First-principles data

alpha-MoB2 [P6/mmm] by r2SCAN -> energy of formation -0.27 eV/atom; vs expt.: formation enthalpy -96.3 kJ/mol, or -0.333 eV/atom (hexagonal, 298 K)
trigonal ZrCl [P3̄m1] by optB86b-vdW -> energy of formation -1.42 eV/atom; vs expt.: ZrCl (R-3m): formation enthalpy -63 kcal/mol (single crystal, 298.15 K)
tetragonal BaGe₂H [P4/nmm] by r2SCAN+rVV10 -> energy of formation -0.46 eV/atom
Ba2CuRhN2 [Pmmm] by PBEsol -> energy of formation -0.45 eV/atom
trigonal LiMgHfH₅ [P3m1] by r2SCAN -> energy of formation -0.38 eV/atom
monoclinic CaHf₂S₄ [P2/m] by r2SCAN+rVV10 -> energy of formation -1.94 eV/atom
orthorhombic YAlSi [Cmcm] by PBEsol -> energy of formation -0.69 eV/atom
hexagonal Na₄LiAgBi₂ [P6̄m2] by r2SCAN -> energy of formation -0.45 eV/atom
β-K₂CO₃ by HSE06 -> energy of formation -1.82 eV/atom; vs expt.: K2CO3 (P21/c): formation enthalpy -278.8 kcal/mol
rhombohedral LiTiN₃ [R3̄m] by r2SCAN+D4 -> energy of formation -1.06 eV/atom
trigonal TlSCl₇ [P3] by r2SCAN -> energy of formation -0.50 eV/atom
trigonal CeGaSbO₆ [P312] by r2SCAN -> energy of formation -2.39 eV/atom